Q: What does HSE06 give for an O vacancy with added H near the interface of amorphous SiO2 on amorphous InGaZnO4 (model 2) (3.4 Å into the amorphous InGaZnO4 from interface 2) (remark: one site in one model; the passivant doesn't stay bonded at the defect; includes a wider rearrangement of the stack; not checked against measurements)?
A: The binding energy with respect to atomic H (positive = exothermic binding), q = +1 → +1 is 3.70 eV and the dissociation energy for release of a free H atom, EF = E_CBM of a-InGaZnO4 is 3.13 eV.

Task: estimate the r²SCAN result for tin substituting for gallium together with added hydrogen near the amorphous Al2O3/amorphous InGaZnO4 interface (6.9 Å into the a-InGaZnO4 from interface 1) (remark: one site in one model; includes a wider rearrangement of the stack; not checked against measurements).
Answer: detachment energy of hydrogen as a free atom when the Fermi level lies at the valence band edge of amorphous InGaZnO4 5.04 eV, energy required to remove the H atom to a free atom, with the Fermi level at midgap of amorphous InGaZnO4 4.28 eV and dissociation energy for release of a free H atom, EF = E_CBM of a-InGaZnO4 3.53 eV